{"compound": "NiCu₄La", "space_group": "Cmmm", "method": "DFT-PBE", "remark": "doubtful: it includes the strain energy of another functional's geometry", "energy of mixing from LaNi5 and LaCu5 in the P6/mmm structure [meV/atom]": -18.35}